{"compound": "VMo4", "space_group": "R-3m, rhombohedral", "method": "DFT (PBEsol)", "density of states within about 0.4 eV of the Fermi energy [states/eV per atom]": 0.566}
{"compound": "SrRuRhP2", "space_group": "I-4m2, tetragonal", "system": "zirconium substitutional on strontium, 1 in 5", "method": "hybrid DFT (HSE06)", "density of states within about 0.4 eV of the Fermi energy [states/eV per atom]": 0.316}
{"compound": "Mg3PdCu", "space_group": "Cmcm, orthorhombic", "system": "neutral copper-on-magnesium antisite (site 2 of 3), 30-atom cell", "method": "OFR2", "density of states within about 0.4 eV of the Fermi energy [states/eV per atom]": 0.340}
{"compound": "Zr2VSe6", "system": "two-dimensional crystal", "method": "DFT (r2SCAN)", "density of states within about 0.4 eV of the Fermi energy [states/eV per atom]": 0.336, "spin polarisation near the Fermi level [%]": 72.50, "max. atomic spin moment ms [μ_B]": 1.315}
{"compound": "Sc5Sb3S", "space_group": "P-31m, trigonal", "system": "phosphorus substitutional on sulfur, 1 in 6", "method": "DFT (PBEsol)", "density of states within about 0.4 eV of the Fermi energy [states/eV per atom]": 0.700}
{"compound": "rock salt ScS", "system": "boron substitutional on sulfur, 1 in 16", "method": "DFT (PBEsol)", "density of states within about 0.4 eV of the Fermi energy [states/eV per atom]": 0.493}
{"compound": "Au3Cu5Sn8", "space_group": "P-3m1, trigonal", "method": "HISS", "density of states within about 0.4 eV of the Fermi energy [states/eV per atom]": 0.277}
{"compound": "Heusler MnCo2Si", "system": "cadmium substitutional on manganese, 12.5% Cd", "method": "DFT (r2SCAN)", "density of states within about 0.4 eV of the Fermi energy [states/eV per atom]": 0.405, "spin polarisation near the Fermi level [%]": 46.44, "total magnetization of the cell [μ_B]": 35.02, "max. atomic spin moment ms [μ_B]": 3.190}
{"compound": "Pd9AuSn2", "space_group": "P4/mmm, tetragonal", "system": "neutral gold-on-tin antisite, 24-atom cell", "method": "DFT-LDA", "density of states within about 0.4 eV of the Fermi energy [states/eV per atom]": 0.890}
{"compound": "ordered Hf0.5Zr0.5B2", "space_group": "P6/mmm, hexagonal", "system": "titanium substitutional on zirconium, 1 in 4", "method": "DFT (r2SCAN)", "density of states within about 0.4 eV of the Fermi energy [states/eV per atom]": 0.099}
{"compound": "Y21Se12Cl2", "space_group": "P-3", "system": "far pair", "method": "hybrid DFT (HSE06)", "density of states within about 0.4 eV of the Fermi energy [states/eV per atom]": 0.563}
{"compound": "Y3Fe4Ga4", "space_group": "I-43m, cubic", "method": "DFT-LDA", "density of states within about 0.4 eV of the Fermi energy [states/eV per atom]": 1.031, "spin polarisation near the Fermi level [%]": -14.95, "max. atomic spin moment ms [μ_B]": 0.659}
{"compound": "WMoRu5Co", "space_group": "Amm2", "method": "r²SCAN+rVV10", "density of states within about 0.4 eV of the Fermi energy [states/eV per atom]": 0.858}
{"compound": "ordered SrPtGa0.5Al0.5", "space_group": "C2/c, monoclinic", "system": "neutral vacant gallium site, 24-atom cell", "method": "DFT (r2SCAN)", "density of states within about 0.4 eV of the Fermi energy [states/eV per atom]": 0.496}
{"compound": "Ti5Mo3N4", "space_group": "Pmm2, orthorhombic", "system": "neutral vacant nitrogen site (next to 5 Mo and 1 Ti), 24-atom cell", "method": "hybrid DFT (HSE06)", "density of states within about 0.4 eV of the Fermi energy [states/eV per atom]": 0.414}
{"compound": "Hf3Zr3In", "space_group": "P6_3/m, hexagonal", "system": "titanium substitutional on zirconium, 1 in 12", "method": "HSE12s", "density of states within about 0.4 eV of the Fermi energy [states/eV per atom]": 0.753}
{"compound": "D019 WIr3", "space_group": "P6_3/mmc, hexagonal", "system": "platinum substitutional on tungsten, 1 in 6", "method": "GAM", "density of states within about 0.4 eV of the Fermi energy [states/eV per atom]": 0.735}
{"compound": "La4BiAsSe2", "space_group": "P2/m, monoclinic", "system": "neutral arsenic self-interstitial, 32-atom cell", "method": "HISS", "density of states within about 0.4 eV of the Fermi energy [states/eV per atom]": 0.325}
{"compound": "Hf2Mo3Cr", "space_group": "R-3m, rhombohedral", "method": "DFT (PBEsol)", "density of states within about 0.4 eV of the Fermi energy [states/eV per atom]": 0.636}
{"compound": "Sc3ZnAl2", "space_group": "P4/mmm", "system": "Ga substituting for Zn, 1 in 4", "method": "DFT (r2SCAN)", "density of states within about 0.4 eV of the Fermi energy [states/eV per atom]": 0.499}
{"compound": "ScAl2", "space_group": "Cmmm", "system": "neutral Al vacancy, 72-atom cell", "method": "DFT-LDA", "density of states within about 0.4 eV of the Fermi energy [states/eV per atom]": 0.443}
{"compound": "ordered Zr0.375Ti0.625Si", "space_group": "Pm, monoclinic", "system": "silver substitutional on titanium (site 5 of 5), 10% Ag", "method": "DFT (r2SCAN)", "density of states within about 0.4 eV of the Fermi energy [states/eV per atom]": 0.411}
{"compound": "A15 Nb3Au", "system": "chromium substitutional on niobium, 1 in 24", "method": "hybrid DFT (HSE06)", "density of states within about 0.4 eV of the Fermi energy [states/eV per atom]": 0.761, "spin polarisation near the Fermi level [%]": 16.29, "total magnetization of the cell [μ_B]": 10.32, "max. atomic spin moment ms [μ_B]": 3.619}
{"compound": "Ti3NbS8", "space_group": "P-3m1, trigonal", "method": "DFT-LDA", "density of states within about 0.4 eV of the Fermi energy [states/eV per atom]": 0.371, "mixing energy relative to TiS2 and NbS2 in the P-3m1 structure [meV/atom]": -0.523}